According to MS0, a (001) film of Zn₂Rh₄Sr₃ (thickness ≈ 8 Å, indices referred to the ordered cell, Pd substituted for the outermost Rh) has a vacuum work function of 2.84 eV.
According to HSE06 hybrid DFT, a neutral Pt monovacancy in Ga₂InPtLa in P4/nmm (30 atoms/cell) has a density of states within about 0.4 eV of the Fermi energy of 0.344 states/eV per atom.
According to HSE06 hybrid DFT, the (100) surface plane of CsCNSe in Pnma (12.1 Å thick film) has an IP of 5.99 eV.
At the PBEsol+D3(BJ) level, the (110) surface plane of Mg₂SSe in I-42d (12.3 Å thick film) shows a CBM depth below vacuum of 3.37 eV.